First-principles data

Task: estimate the PBEsol result for SnSi5C6 (Pm).
Answer: average distance from C to its 4 nearest neighbors 1.939 angstrom

Q: What does r²SCAN give for SiC3 (Imm2)?
A: The average distance from C to its 4 nearest neighbors is 1.700 angstrom.

Q: What does PBEsol give for monoclinic Si₄C₃Sn (Pm)?
A: The average distance from C to its 4 nearest neighbors is 1.873 angstrom.